Calculated properties

crystal	case	functional	remark	¹⁷O quadrupolar coupling constant C_Q [MHz]
low-density a-InGaZnO4 (ρ = 4.75 g/cm³)	O atom (bonded to 2 In, 1 Ga and 1 Zn at 1.85 to 2.48 Å), defect-free quenched configuration #6	HSE06 on r²SCAN geometries	such values missed their lab check; a learned potential made the glass	3.22